tetragonal CsReS₄ (I4₁/amd, tetragonal) by DFT-PBE -> hole mass (harmonic mean over directions) 1.103 m_e
cubic CTiO₄ (F-43m, cubic) by WC (remark: doubtful) -> hole mass (harmonic mean over directions) 1.560 m_e